Computed values

Formula	Space group	System	Method	Remark	ΔE$_{sub}$ [eV]
2H-YCuO2	P63/mmc	Li substituting for Cu, 1 in 8	vdW-DF3-opt1	doubtful: it includes the strain energy of another functional's geometry	-2.1
GaRhHfMg	F$\bar{4}$3m	In substituting for Ga, sublattice concentration 1/8	BEEF-vdW	-	0.8
Sc5GeS5	C2/m	N substituting for S (site 2 of 3), 1 in 20	PBEsol	-	1.4
RbBr$_4$	P1	Na substituting for Rb (9-fold site), sublattice concentration 1/6	PET-OMat-S (machine-learned potential)	-	0.8
Sn$_3$Cu$_2$Au	P$\bar{3}$m1	Al substituting for Sn (site 2 of 3), sublattice concentration 1/18	PET-OMat-S (machine-learned potential)	-	-0.1
In$_2$NP	P3m1	As substituting for N (site 1 of 3), sublattice concentration 1/9	TM	doubtful: it includes the strain energy of another functional's geometry	-0.8
Ti$_4$SiC$_2$S	P$\bar{6}$m2	P substituting for C, sublattice concentration 1/8	OFR2	doubtful: it includes the strain energy of another functional's geometry	1.1
GeHfO$_3$	R3m	Ta substituting for Hf, sublattice concentration 1/9	r2SCAN	doubtful: it includes the strain energy of another functional's geometry	3.8
CsTlBr2	R-3m	S substituting for Br, 1 in 14	SevenNet-l3i5 (machine-learned potential)	-	1.9
TiHf$_2$SiO$_8$	I$\bar{4}$m2	Sb substituting for Ti, sublattice concentration 1/4	r2SCAN	-	7.9
B$_6$C	R$\bar{3}$m	Ge substituting for C, sublattice concentration 1/8	r2SCAN+D3(BJ)-ATM	-	1.3
MoTi$_2$Sb	P4/mmm	Ag substituting for Ti, sublattice concentration 1/16	AM05	doubtful: it includes the strain energy of another functional's geometry	1.9
HgCd$_5$O$_6$	C2/m	Au substituting for Cd (site 2 of 3), sublattice concentration 1/15	r2SCAN+SOC	doubtful: it includes the strain energy of another functional's geometry	3.2
Ni$_2$Sc$_2$O$_7$	Fd$\bar{3}$m	Pt substituting for Ni, sublattice concentration 1/8	r2SCAN+rVV10	-	0.9
TaTi3Si2Ge2	Pmm2	Zr substituting for Ta, 1 in 4	r2SCAN+SOC	doubtful: it includes the strain energy of another functional's geometry	-0.7
ThNa$_2$F$_6$	P321	O substituting for F (3-fold site), sublattice concentration 1/18	r2SCAN+D3(BJ)-ATM	-	4.1
Sn$_2$Ge$_7$Si$_3$	Cm	Al substituting for Sn (next to 3 Ge and 1 Si), sublattice concentration 1/6	MS-PBEl	doubtful: it includes the strain energy of another functional's geometry	-0.3
Ti2FePt2CuAl2	P-4m2	Ag substituting for Cu, 1 in 4	PBEsol	-	0.6
HfZr3S4Se4	P3	As substituting for S (next to 1 Hf and 2 Zr), 1 in 12	MACE-MPA-0+D3(BJ) (machine-learned potential)	-	2.4
ScAs$_3$S$_6$	P2$_1$/m	P substituting for As (site 1 of 3), sublattice concentration 1/12	rVV10	doubtful: the cells may differ in a second way, such as a distortion that only some of them made, so their differences needn't come from the stated change	0.2
Tl$_4$KBr$_5$	Immm	S substituting for Br (site 1 of 3), sublattice concentration 1/15	HSE06	doubtful: it includes the strain energy of another functional's geometry	2.9
SnHgNa$_2$Se$_4$	I$\bar{4}$	Ag substituting for Hg, sublattice concentration 1/4	PBEsol+D3	doubtful: it includes the strain energy of another functional's geometry	0.6
Sc7Cl12	R-3	Y substituting for Sc (6-fold site), 1 in 14	mBEEF	doubtful: it includes the strain energy of another functional's geometry	-0.4
AgNCO	P2$_1$/m	B substituting for N, sublattice concentration 1/12	optB88-vdW	doubtful: it includes the strain energy of another functional's geometry	2.3
ordered Ta$_{0.5}$Nb$_{0.5}$	Fd$\bar{3}$m	Hf substituting for Nb, sublattice concentration 1/16	r2SCAN+SOC	-	0.3
RhCa$_3$Sr	R$\bar{3}$m	Zr substituting for Ca, sublattice concentration 1/21	HSE06	-	0.5
MoNbSi$_2$C$_4$	P3m1	Al substituting for Mo, sublattice concentration 1/4	PET-MAD-S 1.6 (machine-learned potential)	-	-1.3
B2 CoSc	-	Al substituting for Co, sublattice concentration 1/16	LDA	doubtful: it includes the strain energy of another functional's geometry	0.8
ordered Hf$_{0.75}$Ti$_{0.25}$Al$_2$	R3m	Zr substituting for Ti, sublattice concentration 1/4	PBEsol	-	-0.7
SnTi$_3$	Pm$\bar{3}$m	Pb substituting for Sn, sublattice concentration 1/8	HSE06	-	0.9
AgPt$_4$La	F$\bar{4}$3m	Cu substituting for Pt, sublattice concentration 1/16	r2SCAN	doubtful	0.6
Zn$_3$K$_2$O$_4$	C2/c	N substituting for O (site 1 of 2), sublattice concentration 1/16	SevenNet-0+D3(BJ) (machine-learned potential)	-	3.9